| Compound | Symmetry | Theory | ΔEf [eV/atom] |
|---|---|---|---|
| thallium indium tin sulfide (Tl3InSn3S8) | R-3m, #166 | r2SCAN+rVV10 | -0.5 |
| Zr-Rh-Zn compound Zr5Rh4Zn | P4/mmm, #123 | r²SCAN | -0.7 |
| Ca4CrN4 | Pnma | r²SCAN | -1.0 |
| cobalt niobium telluride (CoNbTe2) | P2_1/c, #14 | r2SCAN+rVV10 | -0.4 |
| rubidium barium tantalum oxide (RbBaTaO4) | P2_1/m, #11 | r2SCAN+rVV10 | -2.9 |
| SnSi7N10 | Pc, #7 | r²SCAN | -1.1 |
| potassium neptunium vanadium sulfide (K3NpV2S6) | C2/m, #12 | r²SCAN | -1.6 |
| Sr-Zn-Ga compound Sr2Zn3Ga5 | Ibam, #72 | r²SCAN | -0.4 |
| (BIBr2)(BI3) | Pm | r2SCAN+rVV10 | -0.2 |
| silver tungsten chloride (Ag3WCl8) | C222, #21 | r2SCAN+U+rVV10 | -0.7 |
| rubidium iron plutonium selenide (RbFePuSe3) | P2_1/m, #11 | r2SCAN+rVV10 | -1.3 |
| cesium protactinium sulfide (Cs5PaS5) | C2, #5 | r2SCAN+rVV10 | -1.6 |
| platinum phosphide (PtP2) | Pnnm, #58 | r²SCAN | -0.8 |
| C21H30CuF6Sb | R3, #146 | r2SCAN+rVV10 | -0.4 |
| bismuth neptunium bromide (BiNpBr6) | C2/m, #12 | r2SCAN+rVV10 | -1.3 |
| iron tantalum oxide (FeTaO4) | C2/m, #12 | r2SCAN+U | -2.6 |